At the rev-vdW-DF2//r²SCAN+rVV10 level, Si(111), with one H on each top Si atom, after adsorbing 0.9 HF per nm² (1.15 nm² cell) (remark: a rebuilt layer, which a real surface needn't reach; r2SCAN+rVV10 missed its lab check on level shifts) shows a shift of the vacuum level from the unmodified surface, relative to the potential deep in the slab of 0.38 eV. At the r²SCAN+rVV10 level, a rearranged form of hydroxylated hexagonal La2O3(0001), with OH, after replacing 5.0 OH per nm² by Cl (1.20 nm² cell) (remark: a rebuilt layer, which a real surface needn't reach) shows a shift of the vacuum level from the unmodified surface, relative to the potential deep in the slab of 2.15 eV. According to RPBE//r²SCAN+rVV10, initially bare amorphous InGaZnO4, after adsorbing 0.9 HCl per nm² (1.16 nm² cell) (remark: one patch of a glass that a learned potential made) has a shift of the vacuum level from the unmodified surface, relative to the potential deep in the slab of -0.08 eV. At the rev-vdW-DF2//r²SCAN+rVV10 level, a rearranged form of amorphous HfO2 with F, after replacing 3.3 O per nm² by 2 F each (1.20 nm² cell) (remark: a rebuilt layer, which a real surface needn't reach; one patch of a glass that a learned potential made; the slab may be too thin) shows a shift of the vacuum level from the unmodified surface, relative to the potential deep in the slab of 0.47 eV.